At the r²SCAN level, gadolinium dihydride in Fm-3m, #225 shows a mean Bader charge (Gd) of 1.60 e and a mean Bader charge (H) of -0.80 e.
According to r²SCAN, K$_2$U$_3$Te$_4$O$_{18}$ in P-1, #2 has an energy above hull of 0.0 meV/atom, a cohesive energy of 5.15 eV/atom, a density of 6.10 g/cm³ and a formation energy with spin-orbit coupling of -2.252 eV/atom.
According to r²SCAN, CoRh$_6$Ga$_5$ in Immm, #71 has a mean Bader basin volume (Co) of 10.5 Å³, a mean Bader basin volume (Rh) of 16.1 Å³ and a mean Bader basin volume (Ga) of 10.7 Å³.
At the r²SCAN level, La$_3$Ir$_2$Cu$_2$Si$_4$ in Immm, #71 shows a states at Fermi level with spin-orbit coupling of 0.55 per eV per atom and a cohesive energy with spin-orbit coupling of 5.49 eV/atom.
According to r²SCAN, La$_4$Ga$_2$N in C2/m, #12 has a plasma frequency of 2.12 eV, a rms Fermi velocity of 2.63 ×10⁵ m/s, a resistivity times mean free path of 31.4 ×10⁻¹⁶ Ω m², a lowest plasma frequency of 1.53 eV, a highest plasma frequency of 2.83 eV and a resistivity times mean free path along best axis of 19.6 ×10⁻¹⁶ Ω m².
According to r²SCAN, Na2CaTeS4 in Imma has a formation energy of -1.15 eV per atom.
At the r²SCAN level, Ag$_2$Au$_2$Al in Cmc2$_1$, #36 shows a field gradient Vzz (Al) of 1.79 ×10²¹ V/m², a field gradient's asymmetry (Al) of 0.13, a quadrupole coupling size (Al) of 6.35 MHz and a highest NQR line (Al) of 1.90 MHz.
According to r2SCAN shifted to the HSE06 gap, NdSb$_5$O$_{12}$ in R-3m, #166 has a refractive index at long wavelengths of 1.99, an electronic permittivity of 3.97, a refractive index at 589 nm of 2.04, a birefringence at long wavelengths of 0.003, a birefringence at 589 nm of 0.001 and a Abbe number of 30.
At the r2SCAN+rVV10 level, CoTa$_2$S$_5$ in Cmcm, #63 shows a quadrupole coupling size (Ta) of 689 MHz and a highest NQR line (Ta) of 139 MHz.
At the r²SCAN level, Ti$_5$Ru$_3$ in P4/mmm, #123 (remark: metallic, and in good metals electrons carry most of the heat) shows an electronic thermal conductivity by Wiedemann Franz at 300 K of 37 W/(m K), a bulk over shear modulus of 1.94, a longitudinal sound speed of 6.49 km/s, a transverse sound speed of 3.58 km/s, a mean sound speed of 3.99 km/s, a Debye temperature of 483 K and a minimum lattice thermal conductivity of 1.3 W/(m K).
According to r2SCAN+rVV10, GeVSe$_3$ in P2$_1$/m, #11 has a quadrupole coupling size (V) of 5.56 MHz and a highest NQR line (V) of 1.15 MHz.
According to r2SCAN+U shifted to the HSE06 gap, barium cobalt vanadate in I4$_1$/acd, #142 has an onset of direct absorption at 1 per μm of 3.84 eV, a calculated onset above band gap of 0.04 eV, an onset of direct absorption at 10 per μm of 4.00 eV, a direct absorption at 589 nm of 0.00 per μm and an efficiency of an ideal solar cell 0.5 μm thick by direct absorption of 0.2 %.